DFT results

At the MACE-MPA-0 (machine-learned potential) level, luzonite Cu3AsS4 ([100] axis strained uniaxially by +2%) shows an energy difference ΔE with respect to the unstrained lattice of 0.939 meV atom⁻¹ and a σ_uniaxial (tensile > 0) of 0.828 GPa. According to MACE-MPA-0 (machine-learned potential), AlB2-type chromium diboride (+2.25% shear deformation between [1-100] and [11-20]) has an energy difference ΔE with respect to the unstrained lattice of 2.693 meV atom⁻¹ and a tangential stress of 5.110 GPa. At the PET-OMAD-S (machine-learned potential) level, ScBiO3 (Cc) (-3% biaxial strain in the (001) plane) shows an energy difference ΔE with respect to the unstrained lattice of 11.99 meV atom⁻¹ and a mean biaxial stress (tension positive) of -5.078 GPa. According to CHGNet 0.3.0 (machine-learned potential), trigonal gallium aluminum nitride GaAl3N4 (P3m1) ([0001] axis strained uniaxially by +1.5%) has an energy difference ΔE with respect to the unstrained lattice of 1.861 meV atom⁻¹ and a σ_uniaxial (tensile > 0) of 3.784 GPa. At the GGA-PBEsol level, TaAu (P4/nmm) (-1.2% uniaxial strain along [100]) (remark: doubtful) shows an energy difference ΔE with respect to the unstrained lattice of 2.007 meV atom⁻¹. At the GFN1-xTB (tight binding) level, rhombohedral Ge3 Si2 (R-3m) ((0001) plane strained biaxially by +3%) shows an energy difference ΔE with respect to the unstrained lattice of 18.50 meV atom⁻¹ and a mean biaxial stress (tension positive) of 3.952 GPa. According to LDA, tetragonal Ge1 Si2 (I-4m2) ([001] axis strained uniaxially by +1.2%) has an energy difference ΔE with respect to the unstrained lattice of 1.056 meV atom⁻¹ and a σ_uniaxial (tensile > 0) of 1.399 GPa. According to rigid-ion Morse (force field), trigonal magnesium zinc oxide MgZnO2 (P3m1) ([0001] axis strained uniaxially by +1.5%) has an energy difference ΔE with respect to the unstrained lattice of 0.628 meV atom⁻¹ and a σ_uniaxial (tensile > 0) of 1.206 GPa. According to Hartree-Fock, rhombohedral Cd4 Mg1 S2 Se3 (R3m) ([0001] axis strained uniaxially by -3%) has an energy difference ΔE with respect to the unstrained lattice of 5.966 meV atom⁻¹ and a σ_uniaxial (tensile > 0) of -2.171 GPa. According to EAM (force field), AuAg3 (I4/mmm) (-1% biaxial strain in the (001) plane) has an energy difference ΔE with respect to the unstrained lattice of 1.038 meV atom⁻¹ and a mean biaxial stress (tension positive) of -1.019 GPa. At the optB86b-vdW level, trigonal Ge1 Hg1 S1 (P3m1) ((0001) plane strained biaxially by -2.4%) shows an energy difference ΔE with respect to the unstrained lattice of 5.621 meV atom⁻¹ and a mean biaxial stress (tension positive) of -1.536 GPa. According to r²SCAN, zinc-blende MgSe (F-43m) (-1.2% biaxial strain in the (111) plane) has an energy difference ΔE with respect to the unstrained lattice of 2.321 meV atom⁻¹ and a mean biaxial stress (tension positive) of -1.148 GPa. At the BEEF-vdW level, monoclinic cesium barium cadmium selenide Cs2BaCd2Se4 (C2/m) ([100] axis strained uniaxially by +2.4%) shows an energy difference ΔE with respect to the unstrained lattice of 2.185 meV atom⁻¹ and a σ_uniaxial (tensile > 0) of 0.779 GPa. At the PET-OMat-S (machine-learned potential) level, orthorhombic Ga1 Mg2 N4 P1 (Pmn21) ((001) plane strained biaxially by -1.6%) shows an energy difference ΔE with respect to the unstrained lattice of 6.220 meV atom⁻¹ and a mean biaxial stress (tension positive) of -5.668 GPa. At the r²SCAN level, hexagonal Si1 Sn1 (P63mc) ((0001) plane strained biaxially by -1.5%) shows an energy difference ΔE with respect to the unstrained lattice of 6.046 meV atom⁻¹ and a mean biaxial stress (tension positive) of -2.432 GPa. At the r²SCAN level, wurtzite zinc monoxide ((10-10) plane strained biaxially by -1%) shows an energy difference ΔE with respect to the unstrained lattice of 1.381 meV atom⁻¹ and a mean biaxial stress (tension positive) of -1.862 GPa. At the GFN1-xTB (tight binding) level, open-framework elemental silicon (Si24) ([010] axis strained uniaxially by +0.8%) shows an energy difference ΔE with respect to the unstrained lattice of 0.601 meV atom⁻¹ and a σ_uniaxial (tensile > 0) of 1.016 GPa. According to r²SCAN, rhombohedral Ge1 Si3 (R3m) ((0001) plane strained biaxially by -0.8%) has an energy difference ΔE with respect to the unstrained lattice of 1.903 meV atom⁻¹ and a mean biaxial stress (tension positive) of -1.822 GPa. According to LDA, C (Fd-3m) (+1.12% shear strain between [001] and [110]) has an energy difference ΔE with respect to the unstrained lattice of 1.280 meV atom⁻¹ and a tangential stress of 6.647 GPa. At the r²SCAN level, Mg2Hg5S7 (R3m) (+4.5% shear strain between [0001] and [1-100]) shows an energy difference ΔE with respect to the unstrained lattice of 2.253 meV atom⁻¹ and a tangential stress of 0.647 GPa. At the r2SCAN+D3(BJ)+SOC level, tetragonal Li1 Na1 Ra1 Se4 Sn1 (I-4) ([001] axis strained uniaxially by +1.2%) shows an energy difference ΔE with respect to the unstrained lattice of 0.408 meV atom⁻¹ and a σ_uniaxial (tensile > 0) of 0.375 GPa. According to vdW-DF-C09, trigonal scandium gallium aluminum nitride ScGaAlN3 (P3m1) ((0001) plane strained biaxially by -1.5%) has an energy difference ΔE with respect to the unstrained lattice of 7.964 meV atom⁻¹ and a mean biaxial stress (tension positive) of -9.029 GPa. At the PET-OMat-S (machine-learned potential) level, MnPt5 (Cmmm) (+2% biaxial strain in the (010) plane) shows an energy difference ΔE with respect to the unstrained lattice of 7.367 meV atom⁻¹ and a mean biaxial stress (tension positive) of 3.678 GPa. At the LDA level, orthorhombic silicon(II) sulfide (Cmc21) ((010) plane strained biaxially by +1%) shows an energy difference ΔE with respect to the unstrained lattice of 1.614 meV atom⁻¹ and a mean biaxial stress (tension positive) of 1.266 GPa.